compound	space group	functional	enthalpy of formation [eV per atom]
K2CaHfS4	P2/m	optB86b-vdW	-1.8
BaZnSi	P6$_{3}$/mmc, No. 194	r2SCAN	-0.5